| Crystal | Symmetry | System | Functional | Remark | Result |
|---|---|---|---|---|---|
| Sc-Ir-Cu-Zn compound Sc₄IrCu₂Zn | #166 | (101̄0) surface, 5.3 Å film | HSE06 | - | DOS near EF (about ±0.2 eV) 0.609 states/eV per atom |
| Sr-Ir-Zn compound Sr₂IrZn | #160 | neutral Srᵢ, 28-atom cell | SG4 | - | DOS near EF (about ±0.4 eV) 0.616 states/eV per atom |
| GaAl2B2As5 | R3m | - | HSE06 | - | calculated widest band gap in the vicinity of the Fermi level 0.996 eV; calculated E_gap (HOMO-LUMO) 0.996 eV |
| SnBiSbTe₄ | - | freestanding sheet | r2SCAN | - | E_vac − E_CBM 4.2 eV |
| LaNbPO(100) surface | #129 | 8.0 Å film | HISS | - | electron work function 3.6 eV |
| Hf2Sn2S7Se | Pm | Bi substituting for Sn (next to 4 S and 2 Se), 1 in 4 | r2SCAN+D3(BJ) | doubtful | total magnetic moment per cell 0.109 Bohr magnetons; largest atomic spin magnetic moment 0.017 Bohr magnetons |
| Sc₈As₃PSe₄ | #166 | Cl_Se (site 1 of 2), 1 in 8 | HSE06 | - | DOS near EF (about ±0.4 eV) 0.337 states/eV per atom |
| Ti-V-Ga compound Ti₄VGa₅ | #123 | - | SG4 | - | DOS near EF (about ±0.2 eV) 0.691 states/eV per atom |
| Mn-Cu-In compound MnCu₄In | #186 | (101̄0) surface, 12.7 Å film | optPBE-vdW | - | net magnetization 0.7 Bohr magnetons per atom |
| Ge₅Si₂C₉ | #1 | Sb_Ge (site 2 of 5), 1 in 15 | r2SCAN | - | cell parameter a 2.837 Å; unit cell dimension b 6.042 Å; length of lattice vector c 11.14 Å; mean distance between the dopant and its 3 nearest neighbours 2.156 Å; relative change in volume per atom 1.058 % |
| ordered In₀.₂₅Al₀.₇₅Sb | #160 | - | N12 | - | calculated lowest direct band-gap energy E_dir 0.675 eV |
| Mg-Ag-Al compound Mg₃Ag₁₂Al | #123 | neutral V_Ag (site 4 of 5), 32-atom cell, from the pure elements | HSE06 | doubtful: it includes the strain energy of another functional's geometry | ΔEf 0.7 eV |
| In4P3As | P3m1 | (11-20) surface, 10.5 Å film | PBEsol | - | calculated bandgap 1.2 eV |
| ordered GaTe₀.₂₅Se₀.₇₅ | #31 | neutral V_Te, 32-atom cell, from the pure elements | SevenNet-0+D3(BJ) (machine-learned potential) | - | ΔEf 1.9 eV |
| MoPO4 | Cmcm | V substituting for Mo, 1 in 8 | LC-ωPBE | not the ground state; doubtful | calculated widest band gap in the vicinity of the Fermi level 7.896 eV |
| Ba2SrCaSe4 | P2/m | neutral Se vacancy (next to 3 Ba, 1 Ca and 2 Sr), 32-atom cell | r2SCAN | - | average outward breathing displacement of the defect's nearest neighbours 0.043 Å; displacement d_max of the most displaced host atom 0.143 Å |